DFT results

Compound & System & Method & Remark & Surface energy per unit area (mean of both faces, relative to the crystal and free NH3 and H2O at 0 K) [J/m2] & Total energy referenced to the monoclinic (P21/c) bulk crystal and isolated NH$_3$ and H$_2$O at T = 0 K [meV per cation] & ΔE per 3 O → 2 N substitution (vs. bare film, NH$_3$ in, H$_2$O out, negative if favorable) [eV] & Magnitude of the vacuum potential step across the slab [eV] \\
\hline
freestanding (111)-oriented monoclinic Hf$_{0.5}$Zr$_{0.5}$O$_2$ (P21/c) thin film with a thickness of 5 cation layers & alternating Hf/Zr layers, 1 × (3 O → 2 N) substitution per face per 49 Å² cell & r2SCAN on r2SCAN+rVV10 geometries & not checked against measurements & 3.13 & 956.5 & 5.253 & 0.09 \\